Calculated properties

formula & system & theory & remark & momentum-transport cross section for collisions at 100 eV [Å²] & momentum-transport cross section for collisions at 300 eV [Å²] & momentum-transport cross section for collisions at 1000 eV [Å²] & momentum-transport cross section for collisions at 3000 eV [Å²] \\
\hline
Ti–Cd pair (neutral atoms, isolated) & lowest electronic state found, classical scattering by the repulsive part of the potential, by centre-of-mass energy & scalar-relativistic ωB97M-V & not checked against measurements & 4.30 & 2.58 & 1.40 & 0.718 \\
isolated neutral Sn–Sn atom pair & lowest electronic state found, classical scattering by the repulsive part of the potential, by centre-of-mass energy & scalar-relativistic Hartree-Fock & not checked against measurements & 5.52 & 3.62 & 2.06 & 1.11 \\
Br–Tl pair (neutral atoms, isolated) & lowest electronic state found, classical scattering by the repulsive part of the potential, by centre-of-mass energy & scalar-relativistic r²SCAN & not checked against measurements & 5.22 & 3.37 & 1.93 & 1.05 \\
Xe–Ta pair (neutral atoms, isolated) & lowest electronic state found, classical scattering by the repulsive part of the potential, by centre-of-mass energy & scalar-relativistic r²SCAN & not checked against measurements & 6.01 & 3.79 & 2.13 & 1.20 \\